Calculated properties

* amorphous 4:1:1 indium-gallium-zinc oxide, Zn atom (bonded to 4 O; 3.80 Å from the defect) at an O vacancy holding one H (charge -1; as H on metal; the missing O was bonded to 3 In and 1 Ga; nearest metals In at 2.2 Å, In at 2.2 Å, Ga at 2.6 Å, In at 2.9 Å and In at 3.0 Å): HSE06 on r²SCAN geometries (remark: such values missed their lab check; a learned potential made the glass; metals trap two of the electrons, and in HSE06 such forms are almost never as stable as charge +1; includes a lasting rearrangement of the glass) quadrupole coupling C_Q of ⁶⁷Zn 29.6 MHz
* amorphous InGaZnO₄ generated with a cooling rate of 270 K/ps, Zn atom (bonded to 4 O; 1.94 Å from the defect) at an O vacancy (charge +2; the missing O was bonded to 2 In and 2 Zn; nearest metals Zn at 1.6 Å, Zn at 1.9 Å, In at 2.5 Å, In at 2.6 Å and Ga at 3.0 Å): r2SCAN meta-GGA (remark: such values missed their lab check; a learned potential made the glass; includes a lasting rearrangement of the glass) quadrupole coupling C_Q of ⁶⁷Zn 20.9 MHz, field-gradient asymmetry η 0.70
* amorphous 2:3:1 indium-gallium-zinc oxide, Zn atom (bonded to 5 O at 1.92 to 2.35 Å), quenched sample no. 1, free of defects: HSE06 on r²SCAN geometries (remark: such values missed their lab check; a learned potential made the glass) quadrupole coupling C_Q of ⁶⁷Zn 24.9 MHz
* amorphous 1:3:6 indium-gallium-zinc oxide, Zn atom (bonded to 5 O at 1.97 to 2.47 Å), quenched sample no. 1, free of defects: LAK on r²SCAN geometries (remark: such values missed their lab check; a learned potential made the glass) quadrupole coupling C_Q of ⁶⁷Zn -21.5 MHz